DFT results

compound & symmetry & case & functional & remark & result & observed \\
\hline
Y2ScAlO6 & C2/m & - & HSE06 hybrid DFT & - & Γ-point frequency of the computational cell's topmost phonon branch 742.2 cm⁻¹ & - \\
GeTe2 & P41212 & - & PBEsol0 & - & computed bandgap 1.6 eV & GeTe2 (phase not stated): optical gap 0.81 eV (film, annealed at 160 °C, partly crystallised, Tauc plot) \\
LiHgBr$_{3}$ & C2/m & -0.5% biaxial strain in the (001) plane & r2SCAN+D3(BJ) & - & strain energy per atom 0.120 meV/atom; average in-plane normal stress (+ tensile, − compressive) -0.126 GPa & - \\
Na2BrCl & P4/mmm & 1 + 1 superlattice & PET-OMAD-S+D3(BJ) (machine-learned potential) & - & orientation-averaged phonon thermal conductivity at 300 K 3.561 W m⁻¹ K⁻¹; basal-plane (⊥ c) lattice thermal conductivity at T = 300 K 3.811 W m⁻¹ K⁻¹; κ$_{L}$ along the c axis at 300 K 3.061 W m⁻¹ K⁻¹; isotopically pure lattice thermal conductivity κ$_{pure}$ at 300 K, averaged over x, y and z 3.583 W m⁻¹ K⁻¹ & - \\
ScAlIn & F-43m & - & DFT (PBEsol) & - & lowest zone-center optical phonon frequency (negative if imaginary) 168.2 cm⁻¹; λ$_{ep}$ 0.342; electronic mean free path ℓ at 300 K 5.188 nm & - \\
Ga4PN2Sb & R3m & - & PET-OMAD-S (machine-learned potential) & - & mean atomic volume 17 Å^3/atom & - \\
GaB$_{2}$As$_{2}$Sb & P3m1 & - & PET-MAD-S 1.6 (machine-learned potential) & - & elastic stiffness c44 57.27 GPa; Poisson's ratio (Voigt–Reuss–Hill average) 0.212; empirical Vickers hardness estimate 10.39 GPa; aggregate compressional wave velocity V$_{P}$ 5.816 km/s; transverse acoustic velocity v$_{T}$ in polycrystalline form 3.518 km/s; θ$_{D}$ from elastic constants 441.2 K & - \\
Sn5C & P3m1 & - & DFT-LDA & - & mean atomic volume 27 Å^3/atom & - \\
Ta$_{2}$NbPt & Fm$\bar{3}$m & - & rev-vdW-DF2 & without LO-TO splitting & top zone-centre optical mode 228 cm⁻¹ & - \\
Ni$_{2}$Fe$_{3}$ & Immm & - & DFT (PBEsol) & - & mass per unit volume 8.711 g cm⁻³; mean NN distance 2.472 Å; cell parameter a 2.472 Å; lattice parameter b 3.509 Å; c 12.52 Å; mean distance between the nickel site and the 8 closest atoms 2.477 Å & - \\
L12 VCo$_{3}$ & - & - & r2SCAN meta-GGA & - & lowest zone-center optical phonon frequency (negative if imaginary) 214.9 cm⁻¹ & - \\
Li2UO4 & I4/mmm & - & HISS+SOC & - & computed bandgap 4.3 eV & - \\
BaIn2Te4 & P4/nbm & - & PET-OMAD-S (machine-learned potential) & - & mean atomic volume 36 Å^3/atom & - \\
H$_{2}$Hg$_{2}$O$_{3}$ & P$\bar{3}$m1 & on the lattice of H2Cd2O3 & r2SCAN+D3(BJ) & - & lowest zone-center optical phonon frequency (negative if imaginary) -254.8 cm⁻¹ & - \\
γ-Sr$_{2}$GeSe$_{4}$ & - & - & r2SCAN meta-GGA & - & lowest zone-center optical phonon frequency (negative if imaginary) 32.21 cm⁻¹; mean clamped-ion dielectric constant 5.408; long-wavelength index of refraction (isotropic average) 2.325 & - \\
BaCaMg & I4mm & +1% biaxial strain in the (110) plane & HSE06 hybrid DFT & - & computed bandgap 0.0 eV & - \\
SnPt$_{2}$S$_{6}$ & C2/m & - & DFT-LDA & doubtful & direction-averaged hole mass m$_{h}$ (harmonic mean) 1.168 m_0 & - \\
InGaAsBi & P$\bar{4}$m2 & - & r2SCAN meta-GGA & - & formation energy -0.2 eV atom⁻¹ & - \\
CdPb$_{3}$Se$_{3}$Te & R3m & - & HSE06 hybrid DFT & - & computed minimum vertical band gap 2.133 eV & - \\
HfZrNb$_{2}$Ge$_{2}$ & I4mm & - & DFT (PBEsol) & - & mean atomic volume 18 Å^3/atom & - \\
MnFeZn$_{4}$ & P4/mmm & -0.8% uniaxial strain along [100] & HSE06 hybrid DFT & - & mean atomic volume 14 Å^3/atom & - \\
BaCdOS & P63mc & - & PBEsol+U & - & elastic stiffness c33 64.47 GPa; elastic stiffness c44 24.42 GPa; Poisson's ratio (Voigt–Reuss–Hill average) 0.328; aggregate compressional wave velocity V$_{P}$ 4.009 km/s; transverse acoustic velocity v$_{T}$ in polycrystalline form 2.029 km/s; θ$_{D}$ from elastic constants 237.8 K & - \\
TiRhCuSi2 & I-4m2 & on the lattice of ZrRhCuSi2 & DFT (PBEsol) & - & intrinsic resistivity at 300 K 48 uOhm cm & - \\
MgCdZn$_{2}$O$_{4}$ & I$\bar{4}$2m & - & DD-RSH-CAM & - & computed minimum vertical band gap 3.831 eV & - \\